Compound & Space group & Method & Result & expt. \\
\hline
MnCrOs$_{2}$O$_{5}$F$_{3}$ & Pmn2$_{1}$ & r2SCAN & formation energy from the elements -1.91 eV atom⁻¹ & - \\
(AsBr2Cl2)(BrCl2) & P2_12_12 & r2SCAN+D4 & atomic volume 34.0 Å³/atom & - \\
NiMnO(AsO4) & C2/c & r2SCAN+U & mass per unit volume 4.82 g/cm3; formation energy ΔE$_{cp}$ relative to the most competing phases 19 meV per atom & - \\
coesite (silicon(IV) oxide) & - & r2SCAN & formation energy from the elements -3.01 eV atom⁻¹ & formation enthalpy -907.6 kJ/mol (coesite, 298 K, assessed for consistency with phase equilibria) \\